Simulation summary

| compound | space group | theory | density of states at the Fermi level with spin-orbit coupling [per eV per atom] |
|---|---|---|---|
| Hf2PSn | P63/mmc | DFT (r2SCAN) | 0.69 |